Calculated properties

1. gas-phase dissociative ionization e⁻ + Mo(cod)(CO)4 → Mo(cod)(CO)3 + CO⁺ + 2 e⁻, cod: 1,5-cyclooctadiene: PBE0-D3(BJ)//ωB97X-D3(BJ) (remark: not checked against measurements) thermochemical threshold at 0 K 15.61 eV